Simulation summary

With DFT (PBEsol), we obtain for As substituting for Ge (next to 2 Ge and 2 Sn) in SnGe (P-4m2) (1 in 16) a D(E) averaged from about 0.4 eV below to about 0.4 eV above E_F of 0.164 states/eV per atom. Calculations on orthorhombic Au₈Ag₃In₂ (Cmmm) with OFR2 yield a D(E) averaged from about 0.4 eV below to about 0.4 eV above E_F of 0.306 states/eV per atom. Calculations on anticotunnite dimagnesium silicide with HSE06 hybrid DFT yield a D(E) averaged from about 0.4 eV below to about 0.4 eV above E_F of 0.132 states/eV per atom. Calculations on monoclinic Y₃Ag₂Si₄ (C2/m) with r2SCAN meta-GGA yield a D(E) averaged from about 0.4 eV below to about 0.4 eV above E_F of 0.343 states/eV per atom. Calculations on monoclinic Sn₄Ge₆SiC (Cm) with HSE06 hybrid DFT yield a D(E) averaged from about 0.4 eV below to about 0.4 eV above E_F of 0.060 states/eV per atom and an energy of mixing ΔE_mix (reference states: Sn₂Ge₃C and Sn₂Ge₃Si, both in space group Imm2) of 8.867 meV/atom. With HSE06 hybrid DFT, we obtain for the point defect Cu_{Al} (q = 0) (next to 2 Al, 4 Cu and 6 Ta) in monoclinic Ta₃WCu₄Al₄ (Cm) (periodic cell with 36 atoms) (remark: doubtful: the average over energy may be far from the value at the Fermi level itself, and can even change the other way) a D(E) averaged from about 0.4 eV below to about 0.4 eV above E_F of 0.340 states/eV per atom. Calculations on the point defect Hᵢ (q = 0) in hexagonal Y₄ZnN₃ (P6₃/mmc) (periodic cell with 48 atoms) with r²SCAN+rVV10 yield a D(E) averaged from about 0.4 eV below to about 0.4 eV above E_F of 0.375 states/eV per atom. With r2SCAN meta-GGA, we obtain for the point defect In_{Pd} in tetragonal Hf₄PdGa (P4/mcc) (1 out of 4) a D(E) averaged from about 0.4 eV below to about 0.4 eV above E_F of 0.951 states/eV per atom.